Simulation summary

* zincblende GaSb (F-43m, No. 216), neutral Ar interstitial, 32-atom cell, Sb-rich: revTPSS (remark: doubtful: it includes the strain energy of another functional's geometry) defect formation enthalpy ΔHf 3.04 eV
* tetragonal Mg2YPt9 (P4/mmm, No. 123), Ag substituting for Mg, 1 in 4: r2SCAN+SOC substitutional energy 2.62 eV